With r2SCAN with spin–orbit coupling, we obtain for free carriers (electrons) in HfS$_2$ (hafnium disulfide) (R$\bar{3}$m, no. 166) (remark: The undoped crystal's own electrons and holes change the coefficient by 10 μV/K or more up to 10¹⁸ per cm³ at 900 K, and the second set's often at heavier doping and lower temperature too. Those values hang on the gap, and on giving electrons and holes the same relaxation time. r2SCAN usually makes a gap too narrow. HSE06 gives these bands a gap of 1.80 eV) a Seebeck coefficient at 300 K (doping 1e+18 per cm³) of -572 μV/K, a Seebeck coefficient at 300 K (doping 1e+19 per cm³) of -375 μV/K, a Seebeck coefficient at 300 K (doping 1e+20 per cm³) of -189 μV/K and a Seebeck coefficient at 300 K (doping 1e+21 per cm³) of -52 μV/K.
Calculations on electrons in CaMoN3 (C2/m) with r2SCAN with spin–orbit coupling (remark: The undoped crystal's own electrons and holes change the coefficient by 10 μV/K or more up to 10¹⁹ per cm³ at 900 K, and the second set's often at heavier doping and lower temperature too. Those values hang on the gap, and on giving electrons and holes the same relaxation time. r2SCAN usually makes a gap too narrow. HSE06 gives these bands a gap of 1.73 eV) yield a Seebeck coefficient at 300 K (doping 1e+18 per cm³) of -740 μV/K, a Seebeck coefficient at 300 K (doping 1e+19 per cm³) of -542 μV/K, a Seebeck coefficient at 300 K (doping 1e+20 per cm³) of -348 μV/K and a Seebeck coefficient at 300 K (doping 1e+21 per cm³) of -171 μV/K.
With r2SCAN with spin–orbit coupling, we obtain for p-type conduction in NbBaO$_3$ (P6$_3$/mmc, no. 194) (remark: The undoped crystal's own electrons and holes change the coefficient by 10 μV/K or more up to 10¹⁹ per cm³ at 300 K, up to 10²⁰ at 600 K and up to 10²⁰ at 900 K, and the second set's often at heavier doping and lower temperature too. Those values hang on the gap, and on giving electrons and holes the same relaxation time. r2SCAN usually makes a gap too narrow. HSE06 gives these bands a gap of 0.84 eV) a Seebeck coefficient at 300 K (doping 1e+18 per cm³) of 93 μV/K, a Seebeck coefficient at 300 K (doping 1e+19 per cm³) of 189 μV/K, a Seebeck coefficient at 300 K (doping 1e+20 per cm³) of 164 μV/K and a Seebeck coefficient at 300 K (doping 1e+21 per cm³) of 49 μV/K.
With r2SCAN with spin–orbit coupling, we obtain for free carriers (electrons) in HgAg$_2$SiSe$_3$S (Cm, no. 8) (remark: The undoped crystal's own electrons and holes change the coefficient by 10 μV/K or more up to 10¹⁸ per cm³ at 900 K, and the second set's often at heavier doping and lower temperature too. Those values hang on the gap, and on giving electrons and holes the same relaxation time. r2SCAN usually makes a gap too narrow. HSE06 gives these bands a gap of 1.21 eV) a Seebeck coefficient at 300 K (doping 1e+18 per cm³) of -282 μV/K, a Seebeck coefficient at 300 K (doping 1e+19 per cm³) of -114 μV/K and a Seebeck coefficient at 300 K (doping 1e+20 per cm³) of -37 μV/K.
With HSE06 with spin–orbit coupling, we obtain for holes in Ag4TiSe4 (I-42m) a Seebeck coefficient at 300 K (doping 1e+18 per cm³) of 592 μV/K, a Seebeck coefficient at 300 K (doping 1e+19 per cm³) of 395 μV/K, a Seebeck coefficient at 300 K (doping 1e+20 per cm³) of 202 μV/K and a Seebeck coefficient at 300 K (doping 1e+21 per cm³) of 65 μV/K.
Calculations on p-type conduction in RhNb$_3$P$_6$O$_{24}$ (R3, no. 146) with HSE06 with spin–orbit coupling (remark: The holes are so heavy that they may hop rather than move in bands, which the calculation assumes) yield a Seebeck coefficient at 300 K (doping 1e+18 per cm³) of 725 μV/K, a Seebeck coefficient at 300 K (doping 1e+19 per cm³) of 527 μV/K, a Seebeck coefficient at 300 K (doping 1e+20 per cm³) of 326 μV/K and a Seebeck coefficient at 300 K (doping 1e+21 per cm³) of 108 μV/K.
Calculations on holes in BaSb2O6 (P-31m) with r2SCAN with spin–orbit coupling yield a Seebeck coefficient at 300 K (doping 1e+18 per cm³) of 805 μV/K, a Seebeck coefficient at 300 K (doping 1e+19 per cm³) of 607 μV/K, a Seebeck coefficient at 300 K (doping 1e+20 per cm³) of 409 μV/K and a Seebeck coefficient at 300 K (doping 1e+21 per cm³) of 210 μV/K.
With r2SCAN with spin–orbit coupling, we obtain for p-type conduction in Ca$_2$BaSi$_3$O$_9$ (P$\bar{1}$, no. 2) a Seebeck coefficient at 300 K (doping 1e+18 per cm³) of 732 μV/K, a Seebeck coefficient at 300 K (doping 1e+19 per cm³) of 533 μV/K, a Seebeck coefficient at 300 K (doping 1e+20 per cm³) of 333 μV/K and a Seebeck coefficient at 300 K (doping 1e+21 per cm³) of 122 μV/K.
With HSE06 with spin–orbit coupling, we obtain for free carriers (electrons) in Au$_2$PtMgO$_4$ (P2/m, no. 10) a Seebeck coefficient at 300 K (doping 1e+18 per cm³) of -521 μV/K, a Seebeck coefficient at 300 K (doping 1e+19 per cm³) of -326 μV/K, a Seebeck coefficient at 300 K (doping 1e+20 per cm³) of -150 μV/K and a Seebeck coefficient at 300 K (doping 1e+21 per cm³) of -49 μV/K.
With r2SCAN with spin–orbit coupling, we obtain for electrons in LaTeCl (P4/nmm) (remark: The undoped crystal's own electrons and holes change the coefficient by 10 μV/K or more up to 10¹⁸ per cm³ at 900 K, and the second set's often at heavier doping and lower temperature too. Those values hang on the gap, and on giving electrons and holes the same relaxation time. r2SCAN usually makes a gap too narrow. HSE06 gives these bands a gap of 0.89 eV) a Seebeck coefficient at 300 K (doping 1e+18 per cm³) of -396 μV/K, a Seebeck coefficient at 300 K (doping 1e+19 per cm³) of -206 μV/K and a Seebeck coefficient at 300 K (doping 1e+20 per cm³) of -65 μV/K.
With r2SCAN with spin–orbit coupling, we obtain for free carriers (electrons) in SnZrF$_6$ (Fm$\bar{3}$m, no. 225) a Seebeck coefficient at 300 K (doping 1e+18 per cm³) of -650 μV/K, a Seebeck coefficient at 300 K (doping 1e+19 per cm³) of -452 μV/K, a Seebeck coefficient at 300 K (doping 1e+20 per cm³) of -259 μV/K and a Seebeck coefficient at 300 K (doping 1e+21 per cm³) of -98 μV/K.
Calculations on p-type carriers in Cs3ZnCl5 (I4/mcm, #140) with HSE06 with spin–orbit coupling (remark: The holes are so heavy that they may hop rather than move in bands, which the calculation assumes) yield a Seebeck coefficient at 300 K (doping 1e+18 per cm³) of 762 μV/K, a Seebeck coefficient at 300 K (doping 1e+19 per cm³) of 563 μV/K, a Seebeck coefficient at 300 K (doping 1e+20 per cm³) of 366 μV/K and a Seebeck coefficient at 300 K (doping 1e+21 per cm³) of 168 μV/K.
With HSE06 with spin–orbit coupling, we obtain for p-type conduction in monoclinic gallium(III) sulfide (Cc, no. 9) a Seebeck coefficient at 300 K (doping 1e+18 per cm³) of 599 μV/K, a Seebeck coefficient at 300 K (doping 1e+19 per cm³) of 402 μV/K, a Seebeck coefficient at 300 K (doping 1e+20 per cm³) of 219 μV/K and a Seebeck coefficient at 300 K (doping 1e+21 per cm³) of 74 μV/K.
With r2SCAN with spin–orbit coupling, we obtain for p-type conduction in NaBC$_6$H$_3$F$_5$ (P2$_1$, no. 4) a Seebeck coefficient at 300 K (doping 1e+18 per cm³) of 733 μV/K, a Seebeck coefficient at 300 K (doping 1e+19 per cm³) of 535 μV/K, a Seebeck coefficient at 300 K (doping 1e+20 per cm³) of 339 μV/K and a Seebeck coefficient at 300 K (doping 1e+21 per cm³) of 154 μV/K.
Calculations on electrons in TlCuPS3 (P21/c) with HSE06 with spin–orbit coupling yield a Seebeck coefficient at 300 K (doping 1e+18 per cm³) of -414 μV/K, a Seebeck coefficient at 300 K (doping 1e+19 per cm³) of -223 μV/K, a Seebeck coefficient at 300 K (doping 1e+20 per cm³) of -81 μV/K and a Seebeck coefficient at 300 K (doping 1e+21 per cm³) of -43 μV/K.
With r2SCAN with spin–orbit coupling, we obtain for electrons in beta-SnS (Cmcm) (remark: The undoped crystal's own electrons and holes change the coefficient by 10 μV/K or more up to 10¹⁸ per cm³ at 600 K and up to 10¹⁹ at 900 K, and the second set's often at heavier doping and lower temperature too. Those values, of which some even have their sign reversed, hang on the gap, and on giving electrons and holes the same relaxation time. r2SCAN usually makes a gap too narrow. HSE06 gives these bands a gap of 0.55 eV) a Seebeck coefficient at 300 K (doping 1e+18 per cm³) of -365 μV/K, a Seebeck coefficient at 300 K (doping 1e+19 per cm³) of -178 μV/K and a Seebeck coefficient at 300 K (doping 1e+20 per cm³) of -51 μV/K.
With r2SCAN with spin–orbit coupling, we obtain for holes in CuGaCl4 (P-42c) (remark: The holes are so heavy that they may hop rather than move in bands, which the calculation assumes) a Seebeck coefficient at 300 K (doping 1e+18 per cm³) of 753 μV/K, a Seebeck coefficient at 300 K (doping 1e+19 per cm³) of 554 μV/K, a Seebeck coefficient at 300 K (doping 1e+20 per cm³) of 358 μV/K and a Seebeck coefficient at 300 K (doping 1e+21 per cm³) of 178 μV/K.
Calculations on holes in Cu2B2Se3S (C2) with HSE06 with spin–orbit coupling yield a Seebeck coefficient at 300 K (doping 1e+18 per cm³) of 420 μV/K, a Seebeck coefficient at 300 K (doping 1e+19 per cm³) of 230 μV/K, a Seebeck coefficient at 300 K (doping 1e+20 per cm³) of 87 μV/K and a Seebeck coefficient at 300 K (doping 1e+21 per cm³) of 50 μV/K.
Calculations on holes in Na8SnSi6O18 (R-3m) with r2SCAN with spin–orbit coupling (remark: The holes are so heavy that they may hop rather than move in bands, which the calculation assumes) yield a Seebeck coefficient at 300 K (doping 1e+18 per cm³) of 806 μV/K, a Seebeck coefficient at 300 K (doping 1e+19 per cm³) of 607 μV/K, a Seebeck coefficient at 300 K (doping 1e+20 per cm³) of 409 μV/K and a Seebeck coefficient at 300 K (doping 1e+21 per cm³) of 211 μV/K.
With HSE06 with spin–orbit coupling, we obtain for p-type conduction in LuOBr (lutetium oxybromide) (P4/nmm, no. 129) a Seebeck coefficient at 300 K (doping 1e+18 per cm³) of 558 μV/K, a Seebeck coefficient at 300 K (doping 1e+19 per cm³) of 364 μV/K, a Seebeck coefficient at 300 K (doping 1e+20 per cm³) of 191 μV/K and a Seebeck coefficient at 300 K (doping 1e+21 per cm³) of 73 μV/K.
Calculations on p-type conduction in InCuGeSe$_4$ (I$\bar{4}$, no. 82) with HSE06 with spin–orbit coupling yield a Seebeck coefficient at 300 K (doping 1e+18 per cm³) of 445 μV/K, a Seebeck coefficient at 300 K (doping 1e+19 per cm³) of 265 μV/K, a Seebeck coefficient at 300 K (doping 1e+20 per cm³) of 147 μV/K and a Seebeck coefficient at 300 K (doping 1e+21 per cm³) of 71 μV/K.
With r2SCAN with spin–orbit coupling, we obtain for holes in AgCd2GaSe4 (Pm) (remark: The undoped crystal's own electrons and holes change the coefficient by 10 μV/K or more up to 10²⁰ per cm³ at 300 K, up to 10²⁰ at 600 K and up to 10²⁰ at 900 K, and the second set's often at heavier doping and lower temperature too. Those values, of which some even have their sign reversed, hang on the gap, and on giving electrons and holes the same relaxation time. r2SCAN usually makes a gap too narrow. HSE06 gives these bands a gap of 0.02 eV) a Seebeck coefficient at 300 K (doping 1e+18 per cm³) of 16 μV/K, a Seebeck coefficient at 300 K (doping 1e+19 per cm³) of 37 μV/K, a Seebeck coefficient at 300 K (doping 1e+20 per cm³) of 121 μV/K and a Seebeck coefficient at 300 K (doping 1e+21 per cm³) of 28 μV/K.
Calculations on p-type conduction in MgCa$_2$TeO$_6$ (P2$_1$/c, no. 14) with HSE06 with spin–orbit coupling yield a Seebeck coefficient at 300 K (doping 1e+18 per cm³) of 752 μV/K, a Seebeck coefficient at 300 K (doping 1e+19 per cm³) of 553 μV/K, a Seebeck coefficient at 300 K (doping 1e+20 per cm³) of 356 μV/K and a Seebeck coefficient at 300 K (doping 1e+21 per cm³) of 170 μV/K.
With r2SCAN with spin–orbit coupling, we obtain for p-type conduction in AlKH$_4$P$_4$O$_{14}$ (P$\bar{1}$, no. 2) a Seebeck coefficient at 300 K (doping 1e+18 per cm³) of 747 μV/K, a Seebeck coefficient at 300 K (doping 1e+19 per cm³) of 548 μV/K, a Seebeck coefficient at 300 K (doping 1e+20 per cm³) of 351 μV/K and a Seebeck coefficient at 300 K (doping 1e+21 per cm³) of 156 μV/K.